DFT results

IrIn2O6 (iridium indium oxide) (P42/mnm, no. 136), (001) facet, film 4.9 angstroms in thickness by DFT (r2SCAN) => calculated VBM–CBM gap 0.00 eV